DFT results

| formula | symmetry | system | method | remark | lattice thermal conductivity at 300 K (1e17 defects/cm³) [W/(m K)] | lattice thermal conductivity at 300 K (1e18 defects/cm³) [W/(m K)] | lattice thermal conductivity at 300 K (1e19 defects/cm³) [W/(m K)] | lattice thermal conductivity at 300 K (1e20 defects/cm³) [W/(m K)] |
|---|---|---|---|---|---|---|---|---|
| 3C-CSi | F$\bar{4}$3m | $\mathrm{Er_{Si}}$, charge -1, no free-carrier scattering | PBEsol (partly with r2SCAN force constants) + T-matrix and Boltzmann transport | the same calculation in r2SCAN missed its lab check on dopants that give free carriers; the defect's scattering is probably a little low; from a small supercell, whose images affect the defect strongly | 478 | 452 | 347 | 157 |